Simulation summary

- NbCu2SmSr2O8 [I4/mcm]: r2SCAN meta-GGA mean Cu spin magnetic moment including the spin polarization it induces 0.63 μ_B
- diantimony tritelluride [P-3m1]: r2SCAN+rVV10 shifted to the HSE06 gap RI at 589 nm (polarization ⊥ c) 4.73, refractive index along the c axis at 589 nm 7.51 [experiment: Sb2Te3 (trigonal, R-3m): refractive index 9]
- CuSmPbSe3 [Cmcm]: r2SCAN+rVV10 a-axis hole effective mass 1.2 mₑ, hole effective mass along the b axis 1.3 mₑ, effective hole mass along the crystallographic c axis 2.4 mₑ
- LaSi2 [C2/m]: r2SCAN meta-GGA volume-specific absorption cross-section σ_abs/V of a small sphere in H₂O (400–700 nm) 14 μm²/μm³, volume-specific absorption cross-section σ_abs/V of a small sphere in H₂O (700–1350 nm) 6.0 μm²/μm³
- ZrAgAl [Pnma]: r2SCAN meta-GGA ε1 at 633 nm -2.2, imaginary part of the dielectric constant at a wavelength of 633 nm 18
- C8H16N2O4 [P21/c]: r2SCAN+rVV10 electron effective mass mn* (density of states) 13 mₑ, 300 K effective density of conduction-band states NC 1.2e+21 per cm³, CB1–CB2 separation 0.00 eV, hole mass 31 mₑ, hole density-of-states effective mass 21 mₑ, valence band effective density of states Nv at 300 K 2.5e+21 per cm³
- ScMg3 [P63/mmc]: r2SCAN meta-GGA ΔEf 0.0 eV atom⁻¹
- In2Eu [P63/mmc]: r2SCAN meta-GGA ΔEf -0.6 eV atom⁻¹
- AcIn2RbBr6 [R3]: r2SCAN+rVV10 E(VB) − E(VB−1) 0.23 eV
- KVTeO5 [P21/c]: r2SCAN meta-GGA stiffness coefficient c44 20.1 GPa, stiffness coefficient c55 33.8 GPa, stiffness coefficient c66 20.9 GPa, stiffness coefficient c15 18.9 GPa, stiffness coefficient c25 5.6 GPa, stiffness coefficient c35 16.8 GPa
- Hg3SnH4 [P-1]: r2SCAN meta-GGA interband contribution to ε2 at 3 eV 6.0, interband contribution to ε2 at 5 eV 2.2
- Ga4Mg2Ca [C2/c]: r2SCAN meta-GGA (remark: metallic, and in good metals electrons carry most of the heat) B/G 1.77, longitudinal speed of sound 4.71 km/s, speed of sound (transverse waves) 2.67 km/s, mean sound velocity vm 2.97 km/s, ΘD 322 K, κph,min 0.74 W/m·K
- Sr2GeS8O28 [P21/c]: r2SCAN meta-GGA me* (3° from [001]) 6.2 mₑ, me*[010] 6.4 mₑ, effective mass of electrons at an angle of 3° to the normal of the (100) plane 21 mₑ
- Cs4PbS3 [P21]: r2SCAN+rVV10 atomic volume 40 Å3/atom
- ordered Rb0.25K0.75F [Cmmm]: r2SCAN meta-GGA distance between the nearest potassium and fluorine atoms 2.65 Å, distance between the nearest rubidium and fluorine atoms 2.75 Å
- In3Cu2NiZrSc2 [Amm2]: r2SCAN meta-GGA DOS(EF) 0.49 per eV per atom